Simulation summary

When an Al(CH3)2 adsorbate on Al-terminated RuAl(100) bearing 13.0 F atoms nm⁻² (in-plane cell area 1.07 nm²) is calculated with r2SCAN+rVV10//rev-vdW-DF2 (remark: the same calculation in rev-vdW-DF2 missed its lab check on clean surfaces; the surface itself rearranges; it binds differently on the clean surface), the weakening of adsorption relative to the clean surface (positive if weaker) is -2.02 eV.
When interstitial H near the amorphous SiO2/β-Ga2O3(010) interface (d = 0.6 Å from interface 2 into a-SiO2, bonding: 1 O (q = +1), 1 Ga (q = -1)) is calculated with HSE06 (remark: one site in one model), the net spin magnetic moment in charge state 0 is 1 Bohr magnetons, the closest-neighbor bond length of the H atom, to Ga, charge state 0 is 1.538 Å, the Q(H) from IAO analysis, charge state 0 is -0.13 e and the Hirshfeld spin population of the most spin-polarized atom, O, charge state 0 is 0.53 Bohr magnetons.
We ran rev-vdW-DF2 on Al(CH3)2Cl on Al-terminated Al3Ti(110) with 3.6 preadsorbed CH3CH(CH3)O per nm² (in-plane cell area 1.4 nm²) (remark: the layer rearranges into a higher form than its reference, and a lower one may exist; an adsorbed state may be short-lived) and found that its net Bader charge of the adsorbate is -0.05 e, its work function change upon adsorption, ΔΦ is 0.42 eV and its highest harmonic wavenumber of the adsorbate is 3001 cm^-1.
When an S atom (bonded to 2 H, and to Ti of the surface; donating 2 H bonds to O) of intact adsorbed H2S on bare anatase TiO2(101) (coverage 0.86 per nm²) is calculated with PBEsol ΔSCF on r2SCAN+rVV10 geometries (remark: its lab check passed, but had no case like this), the binding energy Eb of the sulfur 2p3/2 level with respect to the vacuum level of the surface without adsorbates (calibrated to one measured line) is 169.18 eV.
We ran r2SCAN+rVV10 on a gain peak (mostly the O-H stretch of weakly hydrogen-bonded OH bonded to Si; the lower in wavenumber of 2 such) in the infrared difference spectrum (after less before, reacting groups only, field normal to the surface, 20 cm-1 line width) of the step Mg-O-H* + HfCl4 → Mg-O-HfCl3* + HCl (earlier: MgCp2 binds at O-H and loses Cp as CpH, then H2O replaces the grafted group's Cp with OH, releasing CpH) on OH-terminated α-cristobalite SiO2(101) with 4.9 single Si-OH groups per nm² (in-plane cell area of 1.6 nm²) (remark: not checked against measurements; other bonds also changed, which the equation doesn't show; the product may have lower forms) and found that its increase in IIR per cell, reported as one line of the same peak amplitude is 190 km/mol.
When a Zn atom (bonded to 4 O; 2.12 Å from the defect) at an O vacancy (charge 0; the missing O was bonded to 5 Zn; nearest metals Zn at 1.7 Å, Zn at 1.8 Å, Zn at 2.0 Å, Zn at 2.1 Å and Zn at 2.5 Å) in amorphous indium-zinc oxide (1:2 In:Zn) is calculated with r2SCAN (remark: not checked against measurements; a learned potential made the glass; it may ionize in a larger cell; with the core hole its sign may differ), the Zn 1s XPS binding energy shift (initial-state approximation) referenced to the mean of all Zn sites in the defect-free film is 0.38 eV and the change in the atom's initial-state Zn 1s binding energy on introducing the defect is 0.04 eV.
We ran r2SCAN ΔSCF on r2SCAN+rVV10 geometries on an O atom (in C5H7O; bonded to C, and to 3 Ti of the surface) of reacted acetylacetone (enol) (split into C5H7O (on Ti), O (on Ti) and H (on Ti)) on pristine titanium (0001) substrate (0.84 nm⁻² coverage) (remark: not checked against measurements; other products may be lower) and found that its core-level O 1s binding-energy shift (relative to O bonded to C in gaseous Hacac, after adding the adsorbate-free surface's work function) is -1.02 eV, its initial-state part of the O 1s shift (relative to O bonded to C in gaseous Hacac, after adding the adsorbate-free surface's work function) is 2.27 eV and its final-state (screening) part of the O 1s shift (relative to O bonded to C in gaseous Hacac, after adding the adsorbate-free surface's work function) is -3.29 eV.
When a neutral P atom on N's site in GaN(0001) with adsorbed H (H on 3 of every 4 surface atoms, 1.05 nm² slab cell) is calculated with HSE06-D3(BJ)//r2SCAN+rVV10 (remark: r2SCAN+rVV10 missed its lab check), the E_seg (layer 6 → layer 2), negative if favorable is -1.16 eV.
We ran rev-vdW-DF2 on H2(ads) on (Al,Co)-terminated CoAl(110) with preadsorbed Al (14.3 nm⁻²) (in-plane cell area 0.91 nm²) (remark: this method missed its lab check on clean surfaces; an adsorbed state may be short-lived; it may split as it lands) and found that its weakening of adsorption relative to the clean surface (positive if weaker) is -0.02 eV.
We ran r2SCAN+rVV10 on the etch step F2(g) → F (on a further Ge) + F (on the site's neighbour Si and a further Ge), with the surface's Si-Ge parted (the first reaction of F2 near the Si-Si back bond of (*Si)2SiF2; once the site has reacted with 1 F2) on Si0.5Ge0.5(100)-(2×1), with one F on each dimer atom (near the site: one Si that starts bonded to Si at 2.33, Ge at 2.39, Ge at 2.39 and Ge at 2.40 Å, 1.22 nm² cell) (remark: one random arrangement of the alloy) and found that its ZPE correction to Ea (adsorbed state → TS) is -0.02 eV, its ΔZPE (separated reactants → TS) is 0.00 eV, its zero-point vibrational energy (ZPVE) correction to the pre-reaction adsorption energy is 0.02 eV and its ZPE correction to ΔE_rxn (product relative to separated reactants) is 0.04 eV.
When an extra Be atom in amorphous Ta50N32O18 (relaxed from the largest voids, mean over sites) is calculated with PBEsol on r2SCAN geometries (remark: not checked against measurements; a learned potential made the glass), the solution energy referenced to bulk Be is -0.88 eV.
When Al on Zr's site next to interstitial H in monoclinic ZrO2 [P21/c] (charge +1, spin 1/2, about C1 symmetry, nucleus: Zr with 7 O at 2.02 to 2.33 Å, 2.14 Å from the atom with the most spin) is calculated with HSE06 (remark: a lower, rearranged state exists; the isotropic part is numerically unsure by about 3 MHz; the isotropic part lacks core polarization), the ⁹¹Zr principal hyperfine coupling constant of smallest magnitude is 12.0 MHz, the intermediate-magnitude principal value of the ⁹¹Zr hyperfine tensor is 13.2 MHz and the zirconium-91 principal hyperfine coupling (largest in magnitude) is 14.1 MHz.